Within r2SCAN meta-GGA, Sc4YO [Cmcm] is found to have a bulk modulus of 67 GPa.

Within r2SCAN+rVV10, In2CuAgSe4 [I-4] is found to have a shear modulus of 17 GPa and a Young's modulus of 47 GPa.

VCeO4F [C2/m] was studied in Boltzmann equation in r2SCAN+U, where its share of the lattice thermal conductivity that is tunnelling between modes at 300 K by the Boltzmann equation in r2SCAN+U equals 30.86 %, its ratio of the best direction's lattice thermal conductivity to the worst's at 300 K by the Boltzmann equation in r2SCAN+U equals 1.46, its lattice thermal conductivity in its worst direction at 300 K by the Boltzmann equation in r2SCAN+U equals 1.23 W/(m K), its mean width of the phonons, as a share of their frequency, at 300 K by the Boltzmann equation in r2SCAN+U equals 7.85 % and its mean lattice thermal conductivity in r2SCAN+U at 300 K equals 1.57 W/(m K).

Al4Ca [I4/mmm] was studied in r2SCAN, from the optical spectrum, where its plasma energy of the free electrons equals 4.64 eV.

MgGeP2 [I-42d] was studied in r2SCAN meta-GGA, where its net magnetic moment equals 0.00 μB per atom.

Within Boltzmann equation in r2SCAN, InHf2N [P63/mmc] (remark: without scattering by electrons; metallic, and in good metals electrons carry most of the heat; the lattice part leaves out scattering by electrons, so may be too high) is found to have an electronic thermal conductivity by Wiedemann Franz at 300 K (r2SCAN) of 31.00 W/(m K), a ratio of the best direction's lattice thermal conductivity to the worst's at 300 K by the Boltzmann equation in r2SCAN of 1.87, a lattice thermal conductivity in its worst direction at 300 K by the Boltzmann equation in r2SCAN of 11.62 W/(m K) and a mean lattice thermal conductivity in r2SCAN at 300 K of 18.4 W/(m K).

Within Meep, on r2SCAN+U with the gap of HSE06, hexagonal InFeO3 is found to have a wire-grid extinction ratio at 365 nm of 1.6 dB and a wire-grid transmittance at 365 nm of 93 %.

Within r2SCAN meta-GGA, Pd4CaGe2 [P42/mnm] is found to have a London penetration depth without defects in r2SCAN, with any correction for spin-orbit coupling of 53 nm, a coherence length without defects in r2SCAN, with any correction for spin-orbit coupling of 1211 nm, a product of λ and the phonons' mean square energy in r2SCAN, with any correction for spin-orbit coupling of 113 meV² and a logarithmic mean energy of the phonons that couple of 13.6 meV.

W2ZnCuO8 [P-1] was studied in HSE06 hybrid DFT, where its computed least direct gap equals 3.45 eV and its computed band gap with spin-orbit coupling equals 3.33 eV.

WNb2Si2 [P4/mbm] (spin-orbit: if heavy) was studied in the bands' velocities (r2SCAN, with PBEsol's spin-orbit correction), where its plasma energy in r2SCAN, with any correction for spin-orbit coupling equals 3.93 eV.

α-PbO2-type SnO2 was studied in r2SCAN+rVV10, where its lattice thermal conductivity in its best direction at 300 K by the Boltzmann equation in r2SCAN equals 31.80 W/(m K).

IrNiP(410) surface [Pnma] (no spin) was studied in r2SCAN meta-GGA, where its surface energy equals 1.51 J/m².